{"formula": "Ru(0001), with a quarter layer of O in hcp hollows (2×2)", "case": "surface Ru atom (bonded to 9 Ru, and to N of the adsorbate; 1.2 Å below the adsorbate-free surface's top heavy atom) beside adsorbed atomic N, coverage 0.99 per nm²", "xc": "r2SCAN on r2SCAN+rVV10 geometries", "Bader effective charge of ruthenium in the ground state [e]": 0.27, "atoms-in-molecules (AIM) charge on Ru with the core vacancy present and its charge counted [e]": -0.06}
{"formula": "clean RuAl(110) surface", "case": "surface Ru atom (bonded to H, 6 Al and 4 Ru, and to Al of the adsorbate; 0.1 Å above the adsorbate-free surface's top heavy atom) beside reacted AlHMe2 (split into C2H6Al (on Ru) and H (on Ru)), coverage 1.00 per nm²", "xc": "r2SCAN on r2SCAN+rVV10 geometries", "remark": "other products may be lower", "Bader effective charge of ruthenium in the ground state [e]": -2.14, "atoms-in-molecules (AIM) charge on Ru with the core vacancy present and its charge counted [e]": -1.89}